First-principles data

When Cd substituting for V in CaV2O5 (space group P21/m) (1 in 8) is calculated with r²SCAN+rVV10 (remark: doubtful: it includes the strain energy of another functional's geometry), the substitution energy E$_{sub}$ is 4.9 eV.
When Au substituting for Cu (AuCu) in HfCu$_{2}$ (space group P6/mmm, no. 191) (substitution level 1/24) is calculated with hybrid DFT (HSE06) (remark: doubtful: it includes the strain energy of another functional's geometry), the substitution energy E$_{sub}$ is -0.7 eV.
We ran MS1 on La substituting for Sr in SrCa2Ga2 (space group P4/mbm) (1 in 6) (remark: doubtful: it includes the strain energy of another functional's geometry) and found that its substitution energy E$_{sub}$ is -0.1 eV.
We ran DFT (r2SCAN) on Sn substituting for Sb (SnSb) in Sr$_{2}$Pd$_{4}$P$_{3}$Sb (space group P-4m2, no. 115) (substitution level 1/4) and found that its substitution energy E$_{sub}$ is 0.1 eV.
We ran DFT (PBEsol) on N substituting for O in CrSnO2 (space group R-3m) (1 in 14) (remark: doubtful) and found that its substitution energy E$_{sub}$ is 2.9 eV.
We ran DFT (PBEsol) on Al substituting for Nb (AlNb) in cubic BaNbO$_{3}$ (substitution level 1/7) and found that its substitution energy E$_{sub}$ is -0.6 eV.
When Na substituting for Li (NaLi) in K$_{2}$LiSb (space group Cmcm, no. 63) (substitution level 1/8) is calculated with SevenNet-l3i5 (machine-learned potential), the substitution energy E$_{sub}$ is 0.3 eV.
We ran MS-B86bl on Pb substituting for In (PbIn) (next to 3 As and 1 P) in In$_{4}$Ga$_{2}$PAs$_{5}$ (space group C2, no. 5) (substitution level 1/12) (remark: doubtful: it includes the strain energy of another functional's geometry) and found that its substitution energy E$_{sub}$ is 1.2 eV.
We ran DFT (r2SCAN) on Ti substituting for W (TiW) (site 4 of 4) in NbW$_{7}$ (space group P4/mmm, no. 123) (substitution level 1/28) and found that its substitution energy E$_{sub}$ is -0.3 eV.
When Ge substituting for In (GeIn) in Ti$_{3}$Ir$_{4}$In (space group P4/mmm, no. 123) (substitution level 1/4) is calculated with hybrid DFT (HSE06), the substitution energy E$_{sub}$ is -0.3 eV.
We ran TM on Ge substituting for In (next to 4 P) in In4NP3 (space group Amm2) (1 in 16) (remark: doubtful: it includes the strain energy of another functional's geometry) and found that its substitution energy E$_{sub}$ is -0.6 eV.
When Sb substituting for Bi in SrBiO2Br (space group P21/m) (1 in 6) is calculated with DFT (r2SCAN) (remark: doubtful: the cell isn't fully relaxed), the substitution energy E$_{sub}$ is -0.3 eV.